Computed values

Cu2AlBSe4 (No. 82), under uniaxial strain of -3% in the [001] direction
functional: DFT-HSE06
a: 5.530 angstrom
cell parameter along the c axis: 10.08 angstrom
ρ: 5.179 g/cc
avg. NN distance r_NN: 2.203 angstrom
minimum first-shell distance around Al: 2.391 angstrom
longest center-to-vertex distance in the Al coordination polyhedron: 2.391 angstrom

Zr2AgIn (No. 65), in the unit cell of Zr2ZnIn
functional: DFT (LDA)
electronic density of states near the Fermi level (within about 0.2 eV): 0.928 states/eV per atom
avg. Fermi velocity v_F: 4.104 10⁵ m/s